Computed values

formula & space group & case & theory & static dielectric constant & observed \\
\hline
InAlN$_{2}$ & No. 166 & (0001)-plane biaxial strain: +1%, cell clamped out of plane & GGA-PBEsol & 31.9 & - \\
NaInS$_{2}$ & No. 33 & - & GGA-PBEsol & 7.5 & - \\
Sr2PtSO6 & C2/m & - & GGA-PBEsol & 9.9 & - \\
rock-salt lithium chloride & - & +2% equibiaxial strain in (001) & GGA-PBEsol & 14.3 & unstrained LiCl (NaCl structure, Fm-3m): static permittivity = 12.08 (350 K) \\